First-principles data

- BHS2 (space group Cc): LDA 1/α at 30.4 nm (TDDFT) 164.9 nm, 1/α at 58.4 nm (TDDFT) 11.3 nm, R(30.4 nm) from TDDFT 0.39 %, R(58.4 nm) from TDDFT 18.1 %, optical penetration depth at 30.4 nm divided by that at 58.4 nm 14.6
- ThHfSn (space group No. 139): PBE mass per unit volume 10.73 g/cm^3, E_hull (compound itself excluded from the hull) 38 meV atom⁻¹, atomisation energy per atom 5.67 eV atom⁻¹, D(E_F) 1.38 per eV per atom
- HfBe2 (space group Fd-3m): r2SCAN average volume per atom 12.9 Å3/atom
- Ce2BiON (space group No. 119): r2SCAN mass per unit volume 8.09 g/cm^3, E_hull (compound itself excluded from the hull) -4 meV atom⁻¹, atomisation energy per atom 5.75 eV atom⁻¹, D(E_F) 0.45 per eV per atom